Calculated properties

Within GW (G₀W₀@r²SCAN), rhombohedral In2Ga5P6Sb (No. 160) (+2.25% biaxial strain in the (0001) plane) is found to have a calculated Eg (direct) of 0.832 eV.
Within rev-vdW-DF2, RuO4 (C2/c) (+2% biaxial strain in the (001) plane) is found to have a calculated Eg (direct) of 2.406 eV.
H3PSe4 (Cm) was studied in r²SCANh, where its calculated Eg (direct) equals 2.911 eV.
tetragonal NaHS (No. 129) was studied in LC-ωPBE, where its calculated Eg (direct) equals 9.533 eV and its median ħω of optical transitions equals 13.82 eV.
Within MS2, orthorhombic SbNO (No. 24) (-4.5% uniaxial strain along [001]) is found to have a calculated Eg (direct) of 1.957 eV.
Within mBJ, rhombohedral C3H12AlN (No. 160) is found to have a calculated Eg (direct) of 7.980 eV.
Within DSH, triclinic C12H12N2Po2 (No. 2) is found to have a calculated Eg (direct) of 2.487 eV.
hexagonal CaPtO3 (No. 186) was studied in DFT-LDA, where its calculated Eg (direct) equals 1.978 eV.
tetragonal B7NP6 (No. 119) (-1.5% biaxial strain in the (001) plane) was studied in GFN1-xTB (tight binding), where its calculated Eg (direct) equals 2.198 eV.
Within PBE0, K2Cd2STeSe (Cm) (+1.5% biaxial strain in the (001) plane, other dimensions held) is found to have a calculated Eg (direct) of 2.815 eV.
Ge2SeS3 (Pmc21) was studied in HSE (remark: doubtful), where its calculated Eg (direct) equals 1.098 eV.
Within HSE, monoclinic Sn3GeTe4 (No. 13) (-1.5% uniaxial strain along [001]) is found to have a calculated Eg (direct) of 0.253 eV and a median ħω of optical transitions of 1.705 eV.
Within GGA-PBEsol, KHBr2 (I4/mcm) (+3% shear strain between [001] and [100]) is found to have a calculated Eg (direct) of 4.421 eV.
Within r²SCAN+D3(BJ), monoclinic C12H12O4 (No. 12) is found to have a calculated Eg (direct) of 4.776 eV.
monoclinic KCN (No. 9) (at 2 GPa) was studied in HSE, where its calculated Eg (direct) equals 6.545 eV and its median ħω of optical transitions equals 12.12 eV.
trigonal Ba3MgTa2O9 (No. 164) (at 6 GPa) was studied in HISS, where its calculated Eg (direct) equals 5.913 eV and its directional harmonic mean hole mass ⟨1/mh*⟩⁻¹ equals 1.191 m₀.